LDA on r2SCAN+rVV10 geometries gives an unsupported (001) nanosheet comprising 6 cationic layers of antipolar Pbca-HfO2 (hkl in the 10.0 × 5.2 × 5.0 Å cell setting, O → 2 F substitution at a coverage of 2 per 52 Å² on each surface) (remark: not checked against measurements) a surface formation energy (mean of both faces, relative to the crystal and free HF and H2O at 0 K) of 0.43 J/m2, a relative energy (references: monoclinic P21/c bulk, free HF and free H2O, 0 K) of 145.4 meV per cation, a polymorph energy of the bulk from which the slab was cut, measured from the monoclinic (P21/c) bulk of 28.9 meV per cation, an E_sub per substitution of 2 F for one O on the pristine slab, using HF and producing H2O (negative when energetically favoured) of -2.571 eV and an absolute difference in E_vac between the top and bottom surfaces of 0.00 eV.
one-shot HSE06 on r2SCAN+rVV10 orbitals and geometries predicts that a substrate-free Hf0.5Zr0.5O2 film 8 cation layers thick, cut parallel to the (112) plane of the tetragonal P42/nmc crystal (hkl for a 3.6 × 3.6 × 5.2 Å cell, Hf/Zr planes alternating, +1 O (peroxide) per face per 37 Å²) (remark: not checked against measurements) has a surface formation energy (mean of both faces, relative to the crystal and free O2 at 0 K) of 1.43 J/m2, a formation energy relative to monoclinic P21/c bulk and gas-phase O2 at 0 K of 535.1 meV per cation and a polymorph energy of the bulk from which the slab was cut, measured from the monoclinic (P21/c) bulk of 125.9 meV per cation.
PBEsol on r2SCAN+rVV10 geometries predicts that a free-standing (0001) film of 9 cation layers cut from layered hexagonal (P63/mmc) AlN (indexed on a 3.3 × 3.3 × 4.1 Å cell, bare) (remark: not checked against measurements) has a surface formation energy (mean of both faces) of 0.95 J/m2, an energy relative to bulk wurtzite (P63mc) of 307.6 meV per cation, an energy of the crystal that it was cut from relative to the bulk wurtzite (P63mc) phase of 183.6 meV per cation and an absolute difference in E_vac between the top and bottom surfaces of 0.00 eV.
LDA on r2SCAN+rVV10 geometries gives a free-standing (100) film of 6 cation layers cut from antipolar orthorhombic (Pbca) ZrO2 (indexed on a 10.1 × 5.3 × 5.1 Å cell, at +1.5% biaxial strain, bare) (remark: not checked against measurements) a surface formation energy (mean of both faces, relative to the equally strained crystal) of 1.84 J/m2, an energy above the unstrained bulk P21/c phase of 598.0 meV per cation, a total energy of the uncleaved crystal at matching strain relative to that of undeformed monoclinic bulk (space group P21/c) of 68.9 meV per cation and an absolute difference in E_vac between the top and bottom surfaces of 0.00 eV.
r2SCAN on r2SCAN+rVV10 geometries gives a free-standing (110) film of 4 cation layers cut from rutile (P42/mnm) TiO2 (2×1 cell, with 4 H2O taken up on each face per 38 Å² cell) (remark: the same calculation in r2SCAN+rVV10 missed its lab check) a surface formation energy (mean of both faces, relative to the crystal and free H2O at 0 K) of -0.70 J/m2 and an E_ads per H2O on the clean slab (negative if exothermic) of -0.777 eV.
optB88-vdW//rev-vdW-DF2 predicts that a (111) slab of CuAl [C2/m] (outer planes as cut: Cu2/Al/Al/Cu at depths of 0.0/0.3/0.4/1.1 Å, axes: 12.1 × 4.1 × 6.9 Å) (remark: not checked against measurements) has a surface formation energy (at mid-range chemical potentials) of 1.66 J/m2.
r2SCAN+rVV10//rev-vdW-DF2 gives a (211) slab of ruthenium monosilicide (RuSi) [Pm-3m] (remark: not checked against measurements) a surface formation energy of 2.37 J/m2.
RPBE//rev-vdW-DF2 predicts that a (101) slab of dinickel silicide (Ni2Si) [Pnma] (outer planes as cut: Si/Ni/Ni/Ni at depths of 0.0/0.3/0.6/0.7 Å, axes: 5.0 × 3.7 × 7.0 Å) (remark: not checked against measurements) has a surface formation energy of 1.60 J/m2.